Task: estimate the r2SCAN+rVV10 result for the band of the Hf-O stretch of OH bonded to three Hf (one mode per cell) at the reacting site after the step O-H* + HfCl4 → O-HfCl3* + HCl on hydroxylated monoclinic HfO2(001), with 7.6 bridging OH per nm² (1.1 nm² cell) (remark: not checked against measurements; the product may have lower forms; less sure, as it couples to atoms that were held).
Answer: out-of-plane IR intensity per cell 5.9 km/mol

Q: What does DFT-r2SCAN give for Mn solute in hexagonal vanadium mononitride (P-6m2) (element-rich limits at μ_i = μ_i(pure element) or where a vacancy formation energy reaches zero, other compounds neglected) (remark: this method missed its lab check)?
A: The equilibrium E_a for V-vacancy-assisted diffusion from the ground-state site, V-rich is 6.77 eV and the equilibrium activation energy for diffusion by the V vacancy mechanism, relative to its most stable site (N-rich limit) is 4.07 eV.

Task: estimate the r2SCAN+rVV10 result for the etch step (*O)Si(OH)3 + H2O(g) → *OH + Si(OH)4(g) (H2O breaking the last Si-O back bond; once the site has reacted with 2 H2O) on (101) face of α-cristobalite SiO2 carrying 4.9 NH2 per nm² (simulation cell of 1.63 nm²) (remark: the surface is metastable, as it has a lower form).
Answer: highest occupied orbital energy ε_HOMO of the slab relative to E_vac (post-step, any volatile product removed) -5.82 eV, slab LUMO energy vs. vacuum after reaction, with any gas-phase product removed -0.59 eV and change in outward dipole moment per cell after the reaction step and removal of any gaseous product, relative to the surface before the step -0.12 e Å

Q: What does r2SCAN on HSE06 geometries give for Ga-site Hg (Hg_{Ga}) in zinc blende gallium(III) phosphide (F-43m) (charge 0, spin 1/2, about Cs symmetry, nucleus: P with 3 Ga at 2.33 to 2.34 Å and 1 Hg at 2.54 Å, with the most spin) (remark: probably depends on the cell's size; sensitive to the k-mesh)?
A: The spin-up minus spin-down electron count in the atom's Voronoi cell is 0.159 electrons.